With r2SCAN, we obtain for tin substituting for nitrogen in tetragonal Ta4N5 [I4/m] (the lowest of the inequivalent sites, rich limits set by the pure elements or spontaneous vacancies, ignoring other compounds) (remark: not checked against measurements) a solution energy of Sn under Ta-rich conditions, relative to bulk Sn of 4.84 eV and a solution energy of Sn under N-rich conditions, relative to bulk Sn of 6.41 eV.

With r2SCAN, we obtain for beryllium substituting for cobalt in cubic cobalt disilicide (CoSi2) [Fm-3m] (remark: not checked against measurements) a heat of solution of beryllium (references: bulk Be and bulk Co) of 1.23 eV.

With RPBE on r2SCAN geometries, we obtain for Li on Al's site in ScAl [Pm-3m] (rich limits set by the pure elements or spontaneous vacancies, ignoring other compounds) (remark: not checked against measurements) a solution energy of Li under Sc-rich conditions, relative to bulk Li of -0.45 eV and a solution energy of Li under Al-rich conditions, relative to bulk Li of 0.41 eV.

Calculations on the bound Br–vacancy pair, with the vacancy on the Ni site, in cubic trinickel silicide (Ni3Si) [Pm-3m] (Br next to 11 Ni and 1 Si, one Si atom moved from its own site to a site of Ni, including the vacancy's formation, Br taken from Br2 gas, removed Ni referred to the pure element) with r2SCAN+rVV10 on rescaled r2SCAN geometries (remark: not checked against measurements) yield an E_sol (no ZPE) of 4.65 eV and a solution energy E_sol with r²SCAN ZPE of 4.67 eV.

With RPBE on r2SCAN geometries, we obtain for gold substituting for silicon in hexagonal titanium silicon carbide (Ti3SiC2) [P6_3/mmc] (remark: not checked against measurements) a heat of solution of gold (references: bulk Au and bulk Si) of 0.76 eV.

Calculations on manganese in an interstitial position in tetragonal ditungsten nitride (W2N) [I4_1/amd] with r2SCAN (remark: not checked against measurements; the host's order may not be its lowest; the ideal crystal is unstable in this method) yield a solution energy of Mn relative to bulk Mn of 4.98 eV.

Calculations on Pt on Ir's site in IrO2 [P42/mnm] (rich limits set by the pure elements or spontaneous vacancies, ignoring other compounds) with r2SCAN (remark: not checked against measurements) yield a solution energy of Pt under Ir-rich conditions, relative to bulk Pt of 1.11 eV and a solution energy of Pt under O-rich conditions, relative to bulk Pt of -1.74 eV.

With HSE06 on r2SCAN geometries, we obtain for an extra Rh atom in amorphous La2Si2O7 (charge +3, Fermi level at mid-gap, mean over cells' lowest sites) (remark: not checked against measurements; a learned potential made the glass) a solution energy relative to an isolated Rh atom of -1.31 eV.

With optB86b-vdW on r2SCAN geometries, we obtain for lithium substituting for aluminum in tetragonal Ru2Al3 [I4/mmm] (the lowest of the inequivalent sites, rich limits set by the pure elements or spontaneous vacancies, ignoring other compounds) (remark: not checked against measurements) a solution energy of Li under Ru-rich conditions, relative to bulk Li of 0.30 eV and a solution energy of Li under Al-rich conditions, relative to bulk Li of 1.41 eV.

Calculations on tin substituting for molybdenum in cubic Mo3Al [Pm-3n] with r2SCAN (remark: not checked against measurements) yield a heat of solution of tin (references: bulk Sn and bulk Mo) of 2.18 eV.

Calculations on the bound I–vacancy pair, with the vacancy on the Ir site, in cubic IrAl [Pm-3m] (I next to 8 Al and 6 Ir, including the vacancy's formation, I taken from I2 gas, removed Ir referred to the pure element) with RPBE on rescaled r2SCAN geometries (remark: not checked against measurements; the real crystal is probably full of vacancies, unlike this ideal one) yield an E_sol (no ZPE) of 7.81 eV and a solution energy E_sol with r²SCAN ZPE of 7.83 eV.

With r2SCAN, we obtain for N trapped at a vacancy of Co in CoSi [P213] (N next to 3 Si and 1 Co, including the vacancy's formation, N taken from NH3 with release of H2, removed Co referred to the pure element) (remark: not checked against measurements) an E_sol (no ZPE) of 4.42 eV and a ZPE-corrected solution energy of 4.01 eV.

Calculations on tantalum interstitial in amorphous Ta40W35Si25 (relaxed from the largest voids, mean over sites) with PBEsol on r2SCAN geometries (remark: not checked against measurements; a learned potential made the glass; the glass settled further at some sites; an estimate, as the glass settled further at some sites) yield a solution energy relative to bulk Ta of 1.18 eV.

Calculations on niobium substituting for aluminum in cubic purple plague (AuAl2) [Fm-3m] with PBEsol on r2SCAN geometries (remark: not checked against measurements) yield a heat of solution of niobium (references: bulk Nb and bulk Al) of 1.81 eV.

With r2SCAN, we obtain for the bound Br–vacancy pair, with the vacancy on the Al site, in cubic ruthenium aluminide (RuAl) [Pm-3m] (Br next to 8 Ru and 6 Al, including the vacancy's formation, Br taken from HBr with release of H2, removed Al referred to the pure element) (remark: not checked against measurements) an E_sol (no ZPE) of 4.86 eV and a ZPE-corrected solution energy of 4.86 eV.

With HSE06 on r2SCAN geometries, we obtain for indium interstitial in amorphous HfO2 (charge 0, mean over cells' lowest sites) (remark: not checked against measurements; a learned potential made the glass; charge or spin leaves the guest in some cells) a solution energy relative to an isolated In atom of 0.63 eV.